First-principles data

- amorphous InGaZnO4 generated with a cooling rate of 270 K/ps, Zn atom (bonded to 4 O; 2.76 Å from the defect) at interstitial H (charge -1; as a hydroxyl; nearest metals Zn at 2.5 Å, In at 2.5 Å, In at 2.7 Å, Zn at 2.7 Å and Zn at 2.8 Å): LAK on r2SCAN geometries (remark: such values missed their lab check; a learned potential made the glass; the structure isn't a minimum in HSE06; it may ionize in a larger cell; metals trap two of the electrons, and in HSE06 such forms are almost never as stable as charge +1; includes a lasting rearrangement of the glass) ⁶⁷Zn quadrupolar coupling constant C_Q 24.1 MHz
- amorphous In-Zn-O with In:Zn = 1:5, Zn atom (bonded to 4 O at 1.92 to 2.12 Å) (the lower in coupling of 2 such), quenched sample no. 1, free of defects: LAK on r2SCAN geometries (remark: such values missed their lab check; a learned potential made the glass; the sign means little, as η is near 1) ⁶⁷Zn quadrupolar coupling constant C_Q -19.1 MHz
- amorphous multicomponent oxide with In, Ga and Zn cations in a mole ratio of 1:3:6, Zn atom (bonded to 4 O; 3.68 Å from the defect) at interstitial H (charge +1; as a hydroxyl; nearest metals Zn at 2.4 Å, Ga at 2.5 Å, Zn at 2.6 Å, Zn at 2.8 Å and Zn at 2.9 Å): r2SCAN (remark: such values missed their lab check; a learned potential made the glass; the sign means little, as η is near 1) ⁶⁷Zn quadrupolar coupling constant C_Q 24.1 MHz, η_Q 0.93